Mg1 Se3 Zn2 (I-4m2, no. 119)
functional: HSE06
calculated widest gap in the density of states around EF: 2.752 eV
calculated HOMO-LUMO gap: 2.752 eV

Y2OBr2 (C2/m)
functional: rVV10
remark: without LO-TO splitting
highest optical phonon frequency at Γ: 467 cm-1

ferroelectric LiNbO3 (R3c, no. 161), Te(Li), sublattice concentration 1/8
functional: r2SCAN
remark: doubtful: the moment doesn't fit the electron count, so bands are partly filled on this k-mesh
net spin magnetization integrated over the cell: 2.336 μB
largest on-site spin moment: 0.342 μB

PbRuO3 (P21/m)
functional: SCAN+rVV10
mean atomic volume: 13.0 Å3/atom

F2 O1 V1 (Pnn2, no. 34), Cl(O), sublattice concentration 1/8
functional: r2SCAN
net spin magnetization integrated over the cell: 9 μB
largest on-site spin moment: 1.434 μB

Al1 Cu1 Se1 Te1 (010) surface (Cc, no. 9), 16.3 Å thin film
functional: BLYP
calculated direct gap Eg,dir: 1.403 eV

Co2B2O5 (P-1), Al substituting for Co (site 2 of 2), 1 in 8
functional: HSE06
calculated widest gap in the density of states around EF: 1.979 eV
calculated HOMO-LUMO gap: 1.979 eV
net spin magnetization integrated over the cell: 20 μB
largest on-site spin moment: 2.690 μB

Ag1 Hf1 Sc1 (010) surface (Pnma, no. 62), 9.5 Å thin film
functional: HSE06
work function Φ: 3.40 eV

Mg2 Te3 Zn1 (010) surface (Cc, no. 9), 20.1 Å thin film
functional: HSE06
electron affinity (EA): 3.23 eV

C1 Ga6 Ti10 (P-31m, no. 162)
functional: PBEsol
N(E) within ~0.4 eV of EF: 0.921 states/eV per atom
Voigt–Reuss–Hill shear modulus: 76.02 GPa
VRH Young's modulus: 191.5 GPa
elastic stiffness c11: 249.9 GPa
elastic stiffness c12: 100.6 GPa
elastic stiffness c13: 81.22 GPa

Bi3 O1 Se3 (0001) surface (P6_3/m, no. 176), 9.0 Å thin film
functional: HSE06
N(E) within ~0.2 eV of EF: 0.247 states/eV per atom

Pb4 S2 Se1 (C2/m, no. 12)
functional: LDA
remark: doubtful: it includes the strain energy of another functional's geometry
ΔHf: -0.47 eV/atom

As4 Be1 Sn2 Zn1 (I-42m, no. 121), Zn(Sn)⁰, 32 atoms per supercell, pure elements as reference
functional: AM05
remark: doubtful: it includes the strain energy of another functional's geometry
energy of formation: 1.09 eV

BaSr2Lu4O9 (R3)
functional: r2SCAN
conduction-band effective mass: 0.43 m0

Cl1 Sb1 Te1 (P3m1, no. 156)
functional: MS2
conduction-band effective mass: 0.18 m0

Al7 Ce1 In1 Pd2 (Cm, no. 8)
functional: rVV10
calculated energy gap: 0.00 eV

Y2Cu2Ga (Cmmm), (110) surface, 3.9 Å film
functional: HSE06
N(E) within ~0.2 eV of EF: 0.464 states/eV per atom

Ba3NiO4 (R-3c), S substituting for O (next to 6 Ba), 1 in 16
functional: PBEsol
substitution energy: 2.21 eV

Fe1 La1 O6 Ti2 (R3, no. 146), Fe(La)⁰, 40 atoms per supercell, pure elements as reference
functional: r2SCAN
energy of formation: 5.02 eV

In2 N3 Ti5 (R-3m, no. 166), Ga(In), sublattice concentration 1/8
functional: r2SCAN
lattice constant a: 3.051 angstrom
cell parameter along the c axis: 49.09 angstrom
⟨dNN⟩ (dopant site, 12-fold coordination): 2.984 angstrom
volume change per atom: -1.026 %

TaMoS3Te (P2/m), sheet, 1 layer
functional: r2SCAN+SOC
remark: doubtful: it includes the strain energy of another functional's geometry
ΔHf: -0.86 eV/atom

Ag1 C2 N2 Na1 (R-3m, no. 166), Cd(Ag), sublattice concentration 1/4
functional: HSE06
remark: doubtful: the k-mesh, or the interpolation on it, may be too coarse
calculated widest gap in the density of states around EF: 3.042 eV
net spin magnetization integrated over the cell: 0.000 μB
largest on-site spin moment: 0.000 μB

MoPd7 (Fmmm), Cu substituting for Pd (next to 2 Mo and 10 Pd), 1 in 28
functional: r2SCAN+SOC
N(E) within ~0.4 eV of EF: 0.901 states/eV per atom

Cu1 Pd1 Sn1 (001) surface (I4/mmm, no. 139), 13.5 Å thin film
functional: HSE06
calculated energy gap: 0.00 eV

Bi1 Pd4 Pt1 (C2/m, no. 12)
functional: r2SCAN
N(E) within ~0.4 eV of EF: 0.719 states/eV per atom

Co1 Rh1 Si2 Sr1 (I-4m2, no. 119)
functional: r2SCAN
mean atomic volume: 17.3 Å3/atom

C1 Li1 O2 (P2_1/c, no. 14), N(C), sublattice concentration 1/8
functional: PBEsol
net spin magnetization integrated over the cell: 1 μB
largest on-site spin moment: 0.206 μB

Al1 N1 Sc2 (P6_3/mmc, no. 194)
functional: PBEsol
N(E) within ~0.4 eV of EF: 0.590 states/eV per atom

Nb2Cr3Al (R-3m), neutral Nb-on-Cr antisite, 24-atom cell
functional: r2SCAN-L
N(E) within ~0.4 eV of EF: 0.656 states/eV per atom

Cl6 La1 Na3 (R-3, no. 148)
functional: PET-OMAD-S (machine-learned potential)
mean atomic volume: 28.3 Å3/atom

Li2TaBiO6 (R3), Ti substituting for Ta, 1 in 4
functional: r2SCAN
calculated widest gap in the density of states around EF: 1.925 eV
calculated HOMO-LUMO gap: 0.000 eV

As4 In7 P3 (R3, no. 146), Ge(As) (site 2 of 2), sublattice concentration 1/8
functional: PBEsol
remark: doubtful
net spin magnetization integrated over the cell: 0.212 μB
largest on-site spin moment: 0.031 μB